First-principles data

r²SCAN+rVV10 run on Zn2GaPS2 (space group Imm2) finished: me* = 0.19 m₀
r²SCAN+rVV10 run on chalcopyrite cadmium silicon diarsenide finished: me* = 0.09 m₀
r²SCAN+rVV10 run on ScNbCo2Bi2 (space group I-42d) finished: me* = 1.41 m₀
r²SCAN+rVV10 run on HgScGaI6 (space group #149) finished: me* = 0.75 m₀
r²SCAN+rVV10 run on GaPSeS3 (space group #14) finished: me* = 1.30 m₀
r²SCAN run on lead aluminate (PbAl2O4) (space group #40) finished: me* = 1.03 m₀
r²SCAN run on MgZn2N2 (space group #164) finished: me* = 0.12 m₀
r²SCAN+rVV10 run on ordered InSe0.5S0.5 (space group #51) finished: me* = 0.29 m₀